Calculated properties

IrCo2 (P-6m2) by PBEsol (remark: not the ground state) => elastic stiffness coefficient c$_{13}$ 141.7 GPa, elastic stiffness coefficient c$_{33}$ 412.2 GPa, elastic stiffness coefficient c$_{44}$ 113.8 GPa, largest local magnetic moment (spin contribution) 1.714 Bohr magnetons, ν (Hill average) 0.278, polycrystalline longitudinal sound velocity 5.538 km/s
Cs$_5$AuBr$_4$ (I4/mmm, tetragonal) by PBEsol => elastic stiffness coefficient c$_{13}$ 3.53 GPa, elastic stiffness coefficient c$_{33}$ 28.83 GPa, elastic stiffness coefficient c$_{44}$ 2.88 GPa, ν (Hill average) 0.303, polycrystalline longitudinal sound velocity 2.132 km/s, aggregate shear-wave velocity V$_S$ 1.133 km/s
Rh$_{12}$CoNi$_3$ (P4/mmm, tetragonal) by PBEsol => elastic stiffness coefficient c$_{13}$ 199.0 GPa, elastic stiffness coefficient c$_{33}$ 403.2 GPa, elastic stiffness coefficient c$_{44}$ 177.1 GPa, largest local magnetic moment (spin contribution) 1.849 Bohr magnetons, ν (Hill average) 0.274
Ca4GeS5 (I4) by PBEsol => elastic stiffness coefficient c$_{13}$ 19.40 GPa, elastic stiffness coefficient c$_{33}$ 132.5 GPa, elastic stiffness coefficient c$_{44}$ 28.16 GPa, ν (Hill average) 0.233, polycrystalline longitudinal sound velocity 6.115 km/s, aggregate shear-wave velocity V$_S$ 3.607 km/s
CaMgYZn (P4mm, tetragonal) by PBEsol => elastic stiffness coefficient c$_{13}$ 33.38 GPa, elastic stiffness coefficient c$_{33}$ 43.48 GPa, elastic stiffness coefficient c$_{44}$ 36.49 GPa, ν (Hill average) 0.268, polycrystalline longitudinal sound velocity 4.366 km/s, aggregate shear-wave velocity V$_S$ 2.458 km/s
Gd7RuI12 (R-3) by PBEsol => elastic stiffness coefficient c$_{13}$ 6.08 GPa, elastic stiffness coefficient c$_{33}$ 13.23 GPa, elastic stiffness coefficient c$_{44}$ 12.23 GPa, ν (Hill average) 0.173
TlCdAsBr$_6$ (P312, trigonal) by PBEsol => elastic stiffness coefficient c$_{13}$ 13.43 GPa, elastic stiffness coefficient c$_{33}$ 16.09 GPa, elastic stiffness coefficient c$_{44}$ 7.85 GPa, ν (Hill average) 0.339, polycrystalline longitudinal sound velocity 2.309 km/s, aggregate shear-wave velocity V$_S$ 1.141 km/s
VMo (P4/nmm, tetragonal) by PBEsol => elastic stiffness coefficient c$_{13}$ 151.9 GPa, elastic stiffness coefficient c$_{33}$ 412.6 GPa, elastic stiffness coefficient c$_{44}$ 62.91 GPa, ν (Hill average) 0.336, polycrystalline longitudinal sound velocity 6.413 km/s, aggregate shear-wave velocity V$_S$ 3.188 km/s